When a surface Co atom (bonded to 9 Co, and to W of the adsorbate; 0.1 Å above the adsorbate-free surface's top heavy atom) beside reacted W(CO)6 (split into C5O5W (on Co) and CO (on Co)) on clean Co(0001) (coverage 1.19 per nm²) is calculated with r²SCAN ΔSCF on r²SCAN+rVV10 geometries (remark: its lab check passed, but had no case like this; other products may be lower; about the mean of a spin-split line), the Co 2p3/2 chemical shift referenced to the substrate's own Co 2p3/2 line is -0.11 eV, the Co 2p3/2 initial-state shift vs. the substrate line is -0.03 eV and the screening component of the substrate-referenced cobalt 2p3/2 binding-energy shift is -0.08 eV.